formula & space group & theory & bulk modulus [GPa] \\
\hline
Ga3Al3As5Sb & P3m1 & SevenNet-l3i5 (machine-learned potential) & 59 \\